interstitial N2 in a-InGaZnO with In:Ga:Zn = 5:1:6, charge 0, as an N2 molecule, with N bonded to no metal, and N bonded to Zn at 2.46 Å; r²SCAN (remark: a learned potential made the glass); N-N bond length 1.096 Å; highest harmonic wavenumber of the defect's atoms, with the host held 2355 cm-1; mean Bader charge of that N -0.06 e
interstitially incorporated N2 molecule in amorphous indium-zinc oxide (In:Zn molar ratio of 1:1), charge 0, as an N2 molecule, with N bonded to In at 2.34 Å, and N bonded to In at 2.52 Å; r²SCAN (remark: a learned potential made the glass); N-N bond length 1.094 Å; highest harmonic wavenumber of the defect's atoms, with the host held 2372 cm-1; mean Bader charge of that N -0.07 e
interstitial molecular N2 in amorphous InGaZnO4 quenched at 3 K/ps, molecular N2, no metal in the first coordination shell of either N, defect in the 0 state; r²SCAN (remark: a learned potential made the glass); N-N bond length 1.094 Å; highest harmonic wavenumber of the defect's atoms, with the host held 2388 cm-1; mean Bader charge of that N -0.05 e
interstitially incorporated N2 molecule in amorphous indium-zinc oxide (In:Zn molar ratio of 5:1), charge 0, as an N2 molecule, with N bonded to In at 2.63 Å, and N bonded to In at 2.62 Å; r²SCAN (remark: a learned potential made the glass); N-N bond length 1.096 Å; highest harmonic wavenumber of the defect's atoms, with the host held 2352 cm-1; mean Bader charge of that N -0.06 e